1. bare zinc-blende ZnS(110), Cl atom (bonded to 3 Zn of the surface) of reacted SiCl4 (split into Cl3Si (on S and Zn) and Cl (on Zn)), θ = 0.82 nm⁻²: r²SCAN+rVV10 (remark: other products may be lower) shortest Cl(adsorbate)–Zn(surface) bond length 2.39 angstrom, distance from Cl to the farthest surface Zn atom bonded to it 2.54 angstrom, height above the topmost non-hydrogen atom of the adsorbate-free surface -0.3 angstrom